Formula & Case & Functional & Remark & Result \\
\hline
4H-SiC & O–vacancy complex (OC–VSi), 4H polytype, charge +1, spin 3/2, on the hexagonal site of C and the quasi-cubic site of Si, about Cs symmetry, nucleus: C with 4 Si at 1.88 to 1.90 Å, 2.9 Å from the atom with the most spin, mean of 3 alike & HSE06 & a state with opposed spins is lower; not HSE06's ground state & A_iso(¹³C) 7.12 MHz; b(¹³C) (where A∥ = a + 2b) 1.71 MHz; spin density integrated over the atom's Voronoi cell 0.046 electrons; s contribution to the site's PAW-sphere spin magnetisation 0.004 electrons; site-projected net spin of p character (PAW sphere) 0.025 electrons \\
diamond (C) & substitutional Cu (CuC), charge -1, spin 1, about C2v symmetry, nucleus: C with 3 C at 1.50 Å and 1 Cu at 1.81 Å, 1.81 Å from the atom with the most spin, mean of 2 alike & PBEsol on HSE06 geometries & - & A_iso(¹³C) 31.0 MHz; b(¹³C) (where A∥ = a + 2b) 19.1 MHz; spin density integrated over the atom's Voronoi cell 0.312 electrons \\